Nb2AlN [P63/mmc] by PET-OMat-S (machine-learned potential) (remark: without LO-TO splitting) -> highest optical phonon frequency at Γ 608 1/cm
N6Sc5Y [P2/m, monoclinic] by r2SCAN -> reciprocal of the direction-averaged inverse hole effective mass 0.352 m₀